Simulation summary

Mo in Im$\bar{3}$m, complex formed by two interstitial oxygen atoms, 108-atom host supercell; RPBE on rescaled r²SCAN geometries (remark: not checked against measurements; the interaction reaches far, so further shells and periodic images may matter; only an order of magnitude, with no vibrational entropy); equilibrium log₁₀[c$_{pair}$/(c$_1$ c$_2$)] in dilute solution at 100 °C (c$_1$ and c$_2$ for unpaired atoms, all concentrations per host atom): 12.8; equilibrium log₁₀[c$_{pair}$/(c$_1$ c$_2$)] in dilute solution at 400 °C (c$_1$ and c$_2$ for unpaired atoms, all concentrations per host atom): 7.1